First-principles data

Task: estimate the r2SCAN+rVV10 result for La₂CuSb₄ (P-4m2, tetragonal).
Answer: V/N 27.6 Å³ per atom